{"formula": "ReNbSSe3", "sg": "P3m1, No. 156", "xc": "r2SCAN+rVV10", "largest local magnetic moment (spin contribution) [μB]": 0.666}